Calculated properties

Task: estimate the PET-OMat-S (machine-learned potential) result for a 2D slab of P.
Answer: min. optical phonon freq. at Γ (imag. as negative) 127.8 cm^-1

Task: estimate the PBEsol result for cubic Laves phase ZrNi2.
Answer: min. optical phonon freq. at Γ (imag. as negative) 97.87 cm^-1

Task: estimate the GFN1-xTB (tight binding) result for ZrSi5N8 (space group R-3m).
Answer: min. optical phonon freq. at Γ (imag. as negative) 154.5 cm^-1

Task: estimate the PBEsol result for AlB2-type HfB2 (space group P6/mmm, hexagonal) (uniaxial [0001] strain of -1.6%).
Answer: min. optical phonon freq. at Γ (imag. as negative) 463.4 cm^-1

Task: estimate the PBEsol result for ordered Mg0.5Zn0.5O (space group P4/mmm, tetragonal) ((001) plane strained biaxially by -1.5%).
Answer: min. optical phonon freq. at Γ (imag. as negative) 189.6 cm^-1, mean clamped-ion dielectric constant 4.225, direction-averaged n(0) 2.055 and birefringence n_∥ − n_⊥ relative to the optic axis 0.017

Q: What does PET-MAD-S 1.6+D3(BJ) (machine-learned potential) give for ordered GaAs0.875P0.125 (space group P3m1, trigonal) ((0001) plane strained biaxially by -2.4%)?
A: The min. optical phonon freq. at Γ (imag. as negative) is 31.30 cm^-1.

Task: estimate the MEAM (force field) result for rock-salt TiN (uniaxial [110] strain of -0.75%).
Answer: min. optical phonon freq. at Γ (imag. as negative) 467.3 cm^-1

Q: What does MACE-MPA-0 (machine-learned potential) give for ordered Hf0.5Zr0.5O2 (space group R-3m, rhombohedral) (at 6 gigapascals)?
A: The min. optical phonon freq. at Γ (imag. as negative) is 101.1 cm^-1.

Q: What does PBE give for cubic double perovskite Ba2YBiO6?
A: The min. optical phonon freq. at Γ (imag. as negative) is -118.0 cm^-1, the mean clamped-ion dielectric constant is 4.792, the direction-averaged n(0) is 2.189 and the birefringence n_∥ − n_⊥ relative to the optic axis is 0.000.

Task: estimate the SevenNet-l3i5 (machine-learned potential) result for Co3Ni5Si8 (space group Pm, monoclinic).
Answer: min. optical phonon freq. at Γ (imag. as negative) 95.77 cm^-1

Task: estimate the PBE result for tetragonal SiS2 (space group I-42d) (on the lattice of GeS2).
Answer: min. optical phonon freq. at Γ (imag. as negative) 101.9 cm^-1

Task: estimate the MACE-MPA-0 (machine-learned potential) result for CeB5C (space group P4mm, tetragonal).
Answer: min. optical phonon freq. at Γ (imag. as negative) 190.4 cm^-1